Calculated properties

Task: estimate the HISS result for O_i in amorphous In2O3 (at a site where it rests at charge 0 as a peroxide ion, with O bonded to In at 2.20 Å, In at 2.49 Å, In at 2.58 Å, In at 2.65 Å, and O bonded to In at 2.21 Å, In at 2.27 Å, In at 2.31 Å) (remark: a learned potential made the glass; not checked against measurements, and a related check on crystals missed; one site in one model).
Answer: transition level (0/2-) below E_c 0.98 eV and transition level (0/2-) above E_v 1.87 eV